DFT results

We ran r2SCAN on the (11-20) surface of BaZn3ScGaO7 (P63mc) (ending in half a plane of Zn2O4 over BaZnScGaO3) and found that its outer atoms move out from slab middle (Zn) is -0.21 Å.